| Crystal | Symmetry | System | Functional | Remark | Result |
|---|---|---|---|---|---|
| trigonal Sn6SSeTe4 | P3m1, #156 | - | rVV10 | - | volumetric mass density 5.835 g/cm^3; mean nearest-neighbor separation 3.064 Å; unit-cell edge length a 4.457 Å; c-axis lattice parameter 22.07 Å; average distance from the Sn site to its first coordination shell 3.089 Å |
| tetragonal Ga6AlSb7 | I-4m2, #119 | - | PET-OMat-S (machine-learned potential) | without LO-TO splitting | top zone-centre optical mode 324 cm⁻¹ |
| trigonal RbNiAsF6 | P3, #143 | in the unit cell of RbNiSbF6 | PBEsol+DMFT | - | largest lasting magnetic moment of any d shell in the paramagnetic regime 1.935 μB; maximum short-time (τ = 0) d-shell moment 1.952 μB |
| cubic ZnPd2Cu | Fm-3m, #225 | - | PBEsol | without LO-TO splitting | top zone-centre optical mode 219 cm⁻¹ |
| half-Heusler lanthanum platinum bismuthide | - | - | r²SCAN | - | volume per atom 27.8 Å³/atom |
| γ-Sr2GeSe4 | - | -1.5% (001) biaxial strain | r²SCAN | - | ΔE vs. the undeformed cell 2.120 meV atom⁻¹; mean in-plane stress (negative in compression) -0.782 GPa |
| trigonal CdZn5S5Se | P3m1, #156 | - | HSEsol | - | calculated smallest direct gap 2.327 eV; direction-averaged hole mass m_h (harmonic mean) 0.459 m0 |
| LiCuSc2S4 | I-42m | on the lattice of LiCuSc2Se4 | LDA | - | lowest Γ-point phonon frequency excluding acoustic modes (imaginary reported as negative) 87.39 cm⁻¹ |